DFT results

an O dangling bond (backed by one Si) with added F near the interface of SiO2 on Si(001) (4.0 Å into the amorphous SiO2 from interface 1) was studied in HISS (remark: one site in one model; the site was built around H, so may be tight; a lower structure may be missing; the passivant doesn't stay bonded at the defect; the defect moves or rebonds away from this site; not checked against measurements), where its binding energy E_b referenced to an isolated F atom, positive for a bound state, with the defect charge unchanged at -1 equals 1.87 eV, its binding energy relative to an isolated F atom with the Fermi level at the Si valence band maximum (positive = bound) equals 1.87 eV, its binding energy relative to an isolated F atom with the Fermi level at Si midgap (positive = bound) equals 1.87 eV and its binding energy relative to an isolated F atom with the Fermi level at the Si conduction band minimum (positive = bound) equals 2.47 eV.
Within HSE, a near-interface O vacancy with incorporated F in the Al2O3/Ge(001) stack (0.4 Å into the amorphous Al2O3 from interface 1, the upper (001) face of Ge against Al2O3) (remark: one site in one model; includes a wider rearrangement of the stack; the carrier is trapped on other atoms nearby; its rebonding leaves an atom further out short of a bond; not checked against measurements) is found to have a binding energy E_b referenced to an isolated F atom, positive for a bound state, with the defect charge unchanged at -2 of 4.54 eV.
Within HSE, an indium dangling bond with two As neighbours and one O neighbour plus an added F atom, near an Al2O3/InAs(001) (In-terminated) interface (0.5 Å into the InAs from interface 2, the lower cation-terminated (001) face of InAs against Al2O3) (remark: one site in one model; the site was built around H, so may be tight; a lower structure may be missing; the passivant also bonds to other atoms; includes a wider rearrangement of the stack; not checked against measurements) is found to have a binding energy E_b referenced to an isolated F atom, positive for a bound state, with the defect charge unchanged at 0 of 4.85 eV.
Within HISS, substitutional carbon (C_O) with additional fluorine near the a-HfO2/a-InGaZnO4 heterointerface (0.9 Å into the amorphous InGaZnO4 from interface 1) (remark: one site in one model; includes a wider rearrangement of the stack; an unsure charge correction; not checked against measurements) is found to have a binding energy E_b referenced to an isolated F atom, positive for a bound state, with the defect charge unchanged at +3 of 5.07 eV and a binding energy E_b referenced to an isolated F atom, positive for a bound state, for the Fermi level at the conduction band minimum of amorphous InGaZnO4 of 4.07 eV.
Within HSE, an O vacancy with added F near the interface of amorphous ZrO2 on amorphous SiO2 (1.2 Å into the amorphous ZrO2 from interface 1) (remark: one site in one model; the defect moves or rebonds away from this site; a lower structure may be missing; includes a wider rearrangement of the stack; its depth differs with its charge; not checked against measurements) is found to have a F binding energy with E_F at the valence band edge of a-ZrO2 (free-atom reference, positive = bound) of 2.00 eV and a fluorine binding energy (positive when bound, relative to the free atom) for a midgap Fermi level in amorphous ZrO2 of 4.53 eV.
Within HISS, V_O+F near the SiO2/4H-SiC polar-face interfaces (2.6 Å into the amorphous SiO2 from interface 1, the Si face, (0001), of 4H-SiC against SiO2) (remark: one site in one model; not checked against measurements) is found to have a binding energy of F relative to the gas-phase atom (Fermi energy at the valence-band maximum of 4H-SiC, positive if favourable) of 5.13 eV and a binding energy with respect to free atomic fluorine for a mid-gap Fermi level in 4H-SiC (positive means favourable) of 5.23 eV.
Within r²SCAN, substitutional carbon (C_O) with additional fluorine near the a-Al2O3/a-InGaZnO4 heterointerface (1.2 Å into the amorphous InGaZnO4 from interface 1) (remark: one site in one model; includes a wider rearrangement of the stack; not checked against measurements) is found to have a binding energy E_b referenced to an isolated F atom, positive for a bound state, with the defect charge unchanged at +4 of 2.45 eV.
V_O with added F near the a-La2O3/a-SiO2 interface (0.5 Å into the amorphous La2O3 from interface 1) was studied in r²SCAN (remark: one site in one model; a nearby site is lower; a lower state of another sort isn't counted; a lower structure may be missing; not checked against measurements), where its F binding energy with E_F at the valence band edge of a-La2O3 (free-atom reference, positive = bound) equals 6.47 eV.
Within HSE, V_O with added F near the a-ZrO2/a-Al2O3 interface (0.6 Å into the amorphous ZrO2 from interface 1) (remark: one site in one model; not checked against measurements) is found to have a binding energy E_b referenced to an isolated F atom, positive for a bound state, with the defect charge unchanged at +1 of 6.19 eV and a binding energy E_b referenced to an isolated F atom, positive for a bound state, for the Fermi level at the conduction band minimum of amorphous ZrO2 of 5.14 eV.
V_O with added F near the a-HfO2/a-SiO2 interface (5.5 Å into the amorphous HfO2 from interface 1) was studied in r²SCAN (remark: one site in one model; not checked against measurements), where its binding energy E_b referenced to an isolated F atom, positive for a bound state, with the defect charge unchanged at +1 equals 7.07 eV and its binding energy E_b referenced to an isolated F atom, positive for a bound state, for the Fermi level at the conduction band minimum of amorphous HfO2 equals 6.24 eV.